Formula; Space group; Case; Functional; Remark; Result
Mg3CdTe4; P-43m, no. 215; titanium interstitial, ordered compound, μi set to the pure elements; r²SCAN+rVV10 with HSE06 band edges; "a lower state may be missing; not checked against measurements"; "formation energy with the Fermi level at midgap 1.15 eV; lowest-formation-energy charge state at midgap 1 e"
gas-phase ligand exchange Pt(CH3)3Cp + AlCl3 → Pt(CH3)2CpCl + Al(CH3)Cl2; -; -; ωB97X-D3(BJ); -; "activation entropy at 298 K and 1 bar relative to the separated reactants on the singlet surface -191.1 J/(mol K); ZPE correction to the singlet barrier height measured from the isolated reactants 1.0 kJ mol⁻¹"
additional manganese atom in the amorphous HfSiO4 matrix; -; charge state +4, EF at midgap, averaged over the lowest-energy site of each cell; DD-PBE0 on r²SCAN geometries; "not checked against measurements; a learned potential made the glass; charge or spin leaves the guest in some cells; this method may prefer other sites"; solution energy (atomic Mn reference) 0.74 eV
dissociation of adsorbed Si2Cl6 into SiCl2SiCl3* and Cl* on Si-terminated TaSi2(10-12) bearing 2.6 N(CH3)2 per nm²; -; surface cell area 1.53 nm²; harmonic transition-state theory on rev-vdW-DF2; "this method missed its lab check on clean surfaces' barriers; may be too fast, as any rise to the separated fragments isn't counted"; "log10(k1/s⁻¹), forward step, T = 200 °C 1.5; log10(k1/s⁻¹), forward step, T = 300 °C 3.6; log10(k1/s⁻¹), forward step, T = 400 °C 5.0; log₁₀ of the reaction probability per gas-surface collision at 300 °C, without blocking by the layer -7.6"
rutile TiO2; P42/mnm, no. 136; titanium-site cobalt, net spin moment: 2 μB for charge +1, 1 μB for charge 0; HISS; "one charge is never the lowest (negative U); the same atoms are lower as another defect; a lower electronic state was found; a real capture probably passes through an excited state; depends on the cell's size; the host also self-traps holes; from an extrapolated curve; such barriers missed their lab check, and real ones can be far lower"; "Eb,p (classical, CC diagram, q = 0 before capture) 0.07 eV; Marcus hole-capture barrier, q = 0 0.04 eV"
Ge; Fd-3m; Co on Ge's site at the perfect screw dislocation, Burgers vector 1/2⟨110⟩, line along ⟨110⟩, core structure: glide set, reconstructed with a double period, one defect per 16.1 Å of line; DFT (r2SCAN); -; "d_min(Co–X) in bulk, X = any neighboring atom, charge state -2 2.32 Å; Löwdin partial charge of Co in the bulk for the -2 charge state 0.74 e; local magnetic moment of Co in the bulk host, charge state -2 (Hirshfeld partitioning) 1.98 Bohr magnetons"
homogeneous gas-phase conversion of WCl6 to W(N(CH3)2)Cl5 by ligand exchange with Al(N(CH3)2)3 releasing Al(N(CH3)2)2Cl; -; -; transition-state theory with Eckart tunneling on r²SCAN-D4//ωB97X-D3(BJ) (ωB97X-V for some structures); not checked against measurements; "log10(k∞/cm³ molecule⁻¹ s⁻¹) at 100 °C -13.6; log10(k∞/cm³ molecule⁻¹ s⁻¹) at 200 °C -14.2; log10(k∞/cm³ molecule⁻¹ s⁻¹) at 300 °C -14.5; log10(k∞/cm³ molecule⁻¹ s⁻¹) at 400 °C -14.7"
bare monoclinic ZrO2(-111); -; "surface O atom (bonded to H and 2 Zr; donating an H bond to S; 0.1 Å above the adsorbate-free surface's top heavy atom) beside reacted MeSH (split into CH3S (on Zr) and H (on O)), coverage 0.75 per nm²"; r²SCAN+rVV10; other products may be lower; "r(O-H) 0.97 Å; d_min(O–Zr) 2.15 Å; length of the longest oxygen–zirconium bond 2.19 Å; hydrogen-bond distance from the donated H to the S acceptor 2.44 Å"
amorphous In-Ga-Zn oxide (In:Ga:Zn = 2:1:2); -; "Ga atom (bonded to 5 O; 3.12 Å from the defect) at an O vacancy with one H 3.5 Å away (charge -1; as H on metal; the missing O was bonded to 2 In and 1 Zn; the metals nearest to the vacant site are In at 1.6 Å, Zn at 1.7 Å, Zn at 1.8 Å, In at 3.6 Å and Zn at 4.0 Å)"; DFT (r2SCAN); "such values missed their lab check; a learned potential made the glass; metals trap two of the electrons, and in HSE06 such forms are almost never as stable as charge +1"; "⁷¹Ga quadrupolar coupling constant C_Q 24.9 MHz; electric-field-gradient (EFG) asymmetry η 0.80"
monolayer GaSe-type AlSe on a polar monolayer of CuInP2Se6; -; √3×√3 on 1×1 cells, rotated by 30°, the polar layer strained to fit, the polar layer's dipole towards GaSe-type AlSe, which lies on its side with the Cu; HSE06-D3(BJ) on r²SCAN+rVV10 geometries; not checked against measurements; ΔV (vacuum above minus vacuum below) 0.367 V
F-decorated V_As near the interface between Al2O3 and cation-terminated In0.5Ga0.5As(001); -; 2.0 Å into the In0.5Ga0.5As from interface 1, its upper cation-terminated (001) face against Al2O3; HISS; "one site in one model; shallow levels aren't counted"; "preferred charge state in the p-type limit (Fermi level at the In0.5Ga0.5As VBM) 2 e; q (EF at In0.5Ga0.5As CBM) 0.00 e"
the first transition state in the aqueous cleavage of the Ge-Ge bond of GeH(OH)2-GeH3 (a cluster model of germanium) by HF with H3O⁺; -; "3 further explicit waters, etchant at 1 mol/L, its parts already together, associative path; at this point: Ge-F forms and 2 H transfers"; B3LYP-D4/C-PCM; -; "Ge–Ge distance to the leaving group 2.431 Å; imaginary frequency (absolute value) 429 cm-1; forming Ge–F bond distance 2.216 Å; ∠(incoming group···central atom–leaving group) 82 degrees"
isolated manganese adatom on the (110) surface of molybdenum subjected to 3% tensile biaxial strain; -; -; RPBE; not checked against measurements; Ea for hopping along the fast-diffusion direction 0.250 eV
Sc- and Cl-doped o-ZrO2 (Pca2₁), Sc on 6.25% of cation sites and Cl on 3.12% of anion sites; -; relaxed lattice parameters and positions (zero stress), one Zr30Sc2O62Cl2 SQS, no configurational averaging; DFT (r2SCAN); not checked against measurements; "polycrystalline bulk modulus in the Hill approximation 186 GPa; Hill-averaged shear modulus 99 GPa"
Ni3Al; Pm-3m; N migration by the interstitial mechanism, under 1 bar of N2, as if the solution stayed dilute and no compound formed; r²SCAN + harmonic transition-state theory; "not checked against measurements; run without spin, though r2SCAN would give the crystal moments"; "log10 P (permeability in atoms/m/s, T = 400 °C) 3.1; log10 P (permeability in atoms/m/s, T = 800 °C) 8.9"
the gas-phase ligand exchange Ti(N(CH3)2)4 + BCl3 → Ti(N(CH3)2)3Cl + BCl2N(CH3)2; -; -; ωB97X-D3(BJ); -; "r(Ti–Cl) for the bond formed in the first product 2.28 Å; Mayer bond order between the newly bonded Ti and Cl atoms in the first product 0.99; Hirshfeld partial charge on the Ti atom of the first product 0.45 e; distance between the newly bonded B and N atoms in the second product 1.39 Å; Mayer bond order of the new B-N bond in the second product 1.48; Hirshfeld charge on B in the second product 0.16 e"
glassy GeO2; -; one NH3 molecule, at one cell's bottleneck, in a ring of 11 Ge and 11 O atoms, centred 2.21 Å from the nearest atom of the undisturbed glass, closest contact H to O 1.84 Å; transition-state theory on r²SCAN+rVV10; "not checked against measurements; a learned potential made the glass; a lower path may be missing; uncertain by an order of magnitude or more; a real film may be far more permeable"; "cell-specific log10 permeability (mol/(m s Pa), dilute gas, T = 200 °C) -18.1; cell-specific log10 permeability (mol/(m s Pa), dilute gas, T = 400 °C) -17.2"
2H-MoS2 (P63/mmc) with Sb on 2.08% of the S sites (7.7×10²⁰ cm⁻³); -; bulk layered crystal, periodic array of neutral dopants, at the undoped r2SCAN+rVV10 lattice, no spin-orbit coupling; HSE06 on r²SCAN+rVV10 geometries; "not checked against measurements; its carriers are neither clearly free nor bound"; "v/v0 of the valence band, unfolded, at the energy one hole per dopant would reach 0.90; spectral weight retained by the unfolded valence band at the level one hole per dopant would reach 80 %; fraction of valence-band states on Sb at the Fermi energy set by one hole per dopant 6.9 %; fraction of undoped valence-band states on the atom that the dopant replaces, at EF for one hole per dopant 0.7 %"
the aqueous cleavage of the Si-N bond of Si(OPO(OH)2)(OH)2-NHSiH3 (a cluster model of nitride in phosphoric acid) by H3PO4 with H3O⁺; -; 3 further explicit waters, etchant at 1 mol/L, its parts already together, associative path; LC-ωPBE-D3(BJ)/SMD//B3LYP-D4; this method missed its lab check; "free energy of the pre-reaction complex with respect to the isolated reactants at 25 °C -5.4 kJ mol⁻¹; free energy of TS1 (Si–O formation with H transfer) relative to the isolated reactants at 25 °C 9.6 kJ mol⁻¹; free energy of the adduct intermediate relative to the isolated reactants at 25 °C -23.1 kJ mol⁻¹; Gibbs free energy of TS2 (Si–N bond cleavage) relative to the separated reactants at 25 °C 8.1 kJ mol⁻¹; product-complex free energy at 25 °C, referenced to the free reactants -76.1 kJ mol⁻¹"
β-Si3N4(0001) with 6.0 NH2 and 6.0 NH per nm²; -; band of the antisymmetric Si-N stretch of NH bonded to two Si (one mode per cell) at the reacting site before the step Mo(CO)6 → Mo(CO)5* + CO, 1.5 nm² cell; r²SCAN+rVV10; "not checked against measurements; less sure, as it couples to atoms that were held"; IR band intensity per simulation cell (electric field along the surface normal) 3.7 km/mol
the gas-phase ligand exchange GeH4 + TiCl4 → GeH3Cl + TiHCl3; -; -; transition-state theory with Eckart tunneling on PW6B95-D3(BJ)//ωB97X-D3(BJ); not checked against measurements; "log10(k∞/cm³ molecule⁻¹ s⁻¹) at 100 °C -31.9; log10(k∞/cm³ molecule⁻¹ s⁻¹) at 200 °C -27.9; log10(k∞/cm³ molecule⁻¹ s⁻¹) at 300 °C -25.2; log10(k∞/cm³ molecule⁻¹ s⁻¹) at 400 °C -23.3"
cubic Sc2O3; Ia-3, no. 206; oxygen-site nitrogen complexed with oxygen-site fluorine, lowest formation energy configuration for each q; hybrid DFT (HSE06); "the supercell may bias an open shell's anisotropy; not checked against measurements"; "change in charged-state formation energy at EF = VBM, q = +1, hydrostatic ΔV/V = -1.5% 63 meV; change in charged-state formation energy at EF = VBM, q = +1, hydrostatic ΔV/V = +1.5% -63 meV; formation energy relative to the unstrained crystal at -2% biaxial strain in the (001) plane, most stable orientation, defect charge +1, Fermi energy at the valence band edge 85 meV; formation energy relative to the unstrained crystal at +2% biaxial strain in the (001) plane, most stable orientation, defect charge +1, Fermi energy at the valence band edge -51 meV; formation energy at -1% strain under [110] uniaxial stress relative to the unstrained crystal, charge state +1, energetically most favourable orientation, Fermi level at the valence band maximum 14 meV; formation energy at +1% strain under [110] uniaxial stress relative to the unstrained crystal, charge state +1, energetically most favourable orientation, Fermi level at the valence band maximum -20 meV"
zinc-blende GaP; -; hydrogen interstitial complexed with gallium-site silicon, charge +1, spin 1/2, about C3v symmetry, nucleus: Si with 1 H at 1.63 Å and 3 P at 2.24 Å, part of the defect, 3.25 Å from the atom with the most spin; r²SCAN on HSE06 geometries; this charge is never the stable one; spin-up minus spin-down electron count in the atom's Voronoi cell 0.220 electrons
amorphous In-Zn oxide (In:Zn = 1:2); -; "O atom (bonded to 2 In and 2 Zn; 2.89 Å from the defect) at an O vacancy (charge +2; the missing O was bonded to 4 Zn; nearest metals Zn at 2.0 Å, Zn at 2.1 Å, Zn at 2.3 Å, Zn at 2.5 Å and Zn at 3.5 Å)"; HSE06 on r²SCAN geometries; "such values missed their lab check; a learned potential made the glass; includes a lasting rearrangement of the glass"; oxygen-17 quadrupolar coupling C_Q -2.08 MHz